The manganese interstitial next to a substitutional boron dopant in diamond cubic Si (Fd3̄m) (charge +1, spin 5/2, about C3v symmetry, nucleus: Si with 4 Si at 2.35 to 2.47 Å and 1 Mn at 2.48 Å, 2.48 Å from the atom with the most spin, mean of 3 alike) was studied in hybrid DFT (HSE06), where its net spin on the atom (in its Voronoi cell) equals 0.069 electrons, its net s spin on the atom (in its PAW sphere) equals -0.001 electrons, its net p spin on the atom (in its PAW sphere) equals 0.019 electrons and its net d spin on the atom (in its PAW sphere) equals 0.005 electrons. A substitutional oxygen impurity at the carbon site next to a substitutional nitrogen impurity at the carbon site in 4H-SiC (P6₃mc) (4H polytype, charge 0, spin 1/2, on the hexagonal site of C and the quasi-cubic site of C, about Cs symmetry, nucleus: C with 4 Si at 1.89 to 1.91 Å, 3.4 Å from the atom with the most spin) was studied in r2SCAN on HSE06 geometries (remark: this charge is never the stable one), where its net spin on the atom (in its Voronoi cell) equals 0.002 electrons. Nitrogen on the silicon site in β-Si₃N₄ (charge -2, spin 1/2, about C1 symmetry, nucleus: Si with 4 N at 1.72 to 1.78 Å, 2.6 Å from the atom with the most spin) was studied in PBEsol on HSE06 geometries, where its net spin on the atom (in its Voronoi cell) equals 0.012 electrons. A substitutional chromium impurity at the hafnium site in baddeleyite-type HfO₂ (charge -1, spin 3/2, about C1 symmetry, nucleus: Cr with 6 O at 1.92 to 2.23 Å, part of the defect and with the most spin) was studied in PBEsol on HSE06 geometries, where its net spin on the atom (in its Voronoi cell) equals 2.810 electrons.